DFT results

Within ωB97M-V/SMD//B3LYP-D4, the aqueous cleavage of the Si-N bond of Si(NH2)3-NHSiF3 (a cluster model of silicon nitride) by HF with H3O⁺ (3 further explicit waters, etchant at 1 mol/L, its parts already together, associative path) (remark: this method missed its lab check; in ωB97M-V/SMD it lies below a neighboring minimum, so is no barrier from that side) is found to have a ΔG‡ of TS2 (2 H transfers) measured from the separated reactants at 25 °C of -36.1 kJ/mol.

In–O bond cleavage in InF$_2$(H$_2$O)-OIn(OH)$_2$(H$_2$O) (a cluster model of In$_2$O$_3$) by HF together with H$_3$O⁺ in aqueous solution (via initial addition of the incoming ligand to the metal, 1 M etchant as a preformed complex, 3 added explicit waters) was studied in ωB97M-V/SMD//B3LYP-D4 (remark: this method missed its lab check; rough, as its top isn't a saddle; the metal has fewer neighbors than in many solids, so may react far more easily than its film; the metal may hold too few waters; ωB97M-V's barriers on metals are below measured ones; forms with a further bridge, which can be much lower, were left out), where its Δ‡G at 25 °C (greatest increase from the reactants or any preceding local minimum) equals 66.4 kJ/mol and its log10 of the Eyring rate constant per bond (s⁻¹) at 25 °C and 1 M preassociated etchant equals 1.2.

Within RPBE on r2SCAN geometries, slip by [100] on (011) in MoSi2 (I4/mmm) (between atomic planes 0.97 Å apart, under 2% tensile biaxial strain in the plane) (remark: not checked against measurements) is found to have an unstable stacking fault energy γ$_{usf}$ with relaxation only normal to the slip plane of 1673 mJ/m².

Within HSE06 on r2SCAN geometries, an O atom (bonded to 2 In and 1 Ga at 1.85 to 2.18 Å) in a-In–Ga–Zn–O with cation ratio In:Ga:Zn = 3:2:1 (pristine, quenched model 2) (remark: such values missed their lab check; a learned potential made the glass) is found to have a ¹⁷O C_Q of 5.64 MHz.